O2 on a monolayer of Rh on Ir(111), bare
functional: r2SCAN (free layers: 2, k points: 12, layers: 4)
remark: may be unconverged
surface work function (WF) before interaction with the incident O2: 5.08 eV

O2 on a monolayer of Pt on Ir(111), with oxygen at 3/8 ML, away from the pair
functional: the mean of r2SCAN and BEEF-vdW
remark: may be unconverged
surface work function (WF) before interaction with the incident O2: 6.23 eV